Calculated properties

GGA-PBE run on KScNb2O6 (space group P4/mmm), at 10 GPa finished: calculated VBM–CBM gap = 0.00 eV
GGA-PBE run on orthorhombic Ta5TiC3N3 (space group Imm2) finished: calculated VBM–CBM gap = 0.00 eV